First-principles data

At the DFT-HSE06 level, Hg2ZnCdS4 (space group Pm) (2 + 2 superlattice) shows a mean bond length at the Zn site for 4-fold coordination of 2.389 Å and a mean bond length at the Cd site for 4-fold coordination of 2.531 Å.
According to DFT-HSE06, ordered CaZn₀.₅Cd₀.₅P (space group Cm) (SL with (m, n) = (1, 1)) has a mean bond length at the Zn site for 4-fold coordination of 2.609 Å and a mean bond length at the Cd site for 4-fold coordination of 2.687 Å.